compound  case  theory  remark  result
β-Si3N4(0001) with 6.0 × 10¹⁴ cm⁻² OH and 6.0 × 10¹⁴ cm⁻² NH  reaction N-H* + HfI4 → N-HfI3* + HI, 10 Pa gas pressure, 1.50 nm² cell  transition-state theory on HSE06-D3(BJ)//r2SCAN+rVV10  r2SCAN+rVV10 missed its lab check on sticking probabilities; includes a surface proton's move; other bonds change too; the saddle may be that of another motion; the slab has a lower form; with estimated vibrations  log10 of the net turnover frequency in s⁻¹ at 150 °C, neglecting competing reactions -15.1; log10 of the net turnover frequency in s⁻¹ at 250 °C, neglecting competing reactions -9.7; log10 of the net turnover frequency in s⁻¹ at 350 °C, neglecting competing reactions -6.0; log10 of the net turnover frequency in s⁻¹ at 450 °C, neglecting competing reactions -4.6
AlCl adsorbed on Al-terminated θ-CuAl2(001)  A = 1.46 nm²  r2SCAN+rVV10//rev-vdW-DF2  not checked against measurements; lies above a mixture of thinner and denser layers in rev-vdW-DF2  mean energy of adsorption per adsorbed species at 5.5 nm⁻² (more negative = stronger binding, zero = unbound) -2.32 eV; mean energy of adsorption per adsorbed species at 6.8 nm⁻² (more negative = stronger binding, zero = unbound) -2.29 eV
interstitial O at the asymmetric 53° GB in hexagonal close-packed Ru with boundary planes (12 -10 -2 3)/(-4 -6 10 13)  number 100 of 161 candidate sites, most stable first, ranked by a machine-learned force field, solute areal density 0.77 nm⁻²  r2SCAN + Landauer transport  this method missed its lab check on pure metals' clean boundaries  additional specific resistance due to the solute 0.068 fΩ m²; RA product 0.854 fΩ m²; mean backscattering probability for electrons from the (12 -10 -2 3) grain 54.1 %; mean backscattering probability for electrons from the (-4 -6 10 13) grain 61.0 %; G/A (Landauer) 0.6733 ×10¹⁵ S/m²
a-InGaZnO4 (cooling rate 270 K/ps)  H atom (of a hydroxyl; nearest O at 0.965 and 2.63 Å; its O has Zn at 2.03 Å (which has 4 O), Zn at 2.07 Å (4 O), In at 2.33 Å (6 O)) at interstitial H (charge +1; as a hydroxyl; nearest metals Zn at 2.6 Å, Zn at 2.6 Å, Zn at 2.7 Å, In at 2.9 Å and Ga at 3.1 Å)  LAK on r2SCAN geometries  such values missed their lab check, which had only other elements; a learned potential made the glass  ²H NMR quadrupolar coupling parameter C_Q 0.307 MHz; quadrupolar asymmetry parameter ηQ 0.04
Cl-passivated Si(110)  reaction AsH3(g) + Cl* → AsH2* + HCl(g) (exchange with a surface group; the two bonds swap partners) at a surface Si atom, simulation cell of area 1.25 nm²  rev-vdW-DF2//r2SCAN+rVV10  not checked against measurements; includes the strain of a crowded layer  reactant adsorption energy (negative if bound) -0.19 eV; overall reaction energy ΔE (isolated reactants → isolated products) 0.34 eV
binding of C3H2O4²⁻ to [In(H2O)6]³⁺ in water to give [In(C3H2O4)(H2O)4]⁺ and 2 H2O  ligand, in any protonation state: malonate  PBE0-D3(BJ)/SMD//B3LYP-D4 with no outer waters  the same calculation in ωB97M-V/SMD missed its lab check; the method's mean absolute error on like measurements is 8.8 log units  log10 of the complex formation constant at 25 °C 21.0
V_O near the a-Hf0.5Zr0.5O2/a-SiO2 interface  5.6 Å deep in the a-Hf0.5Zr0.5O2 layer measured from interface 1, bonded to 3 Zr  r2SCAN  one site in one model; shallow levels aren't counted; a lower structure may be missing  energetically favored charge state with the Fermi level at the top of the valence band of amorphous Hf0.5Zr0.5O2 2 e; q(EF = E_CBM), a-Hf0.5Zr0.5O2 -2 e
amorphous SiO2 with 4.1 OH per nm²  etch step (*O)SiF3 + CF4(g) → *OCF3 + SiF4(g) (CF4 breaking the last Si-O back bond; once the site has reacted with 2 HF), at the Si that starts bonded to F at 1.56, F at 1.57, F at 1.57 and O at 1.60 Å, whose 1.60 Å bond breaks, 1.45 nm² cell  r2SCAN+rVV10  one patch of a glass that a learned potential made; one site of one small amorphous model; the surface is metastable, as it has a lower form  slab HOMO energy vs. vacuum before the reaction step -8.19 eV; lowest unoccupied orbital energy of the initial slab on the absolute vacuum scale -1.76 eV; dipole change Δμ per cell along the outward surface normal (TS minus starting surface) 0.12 e Å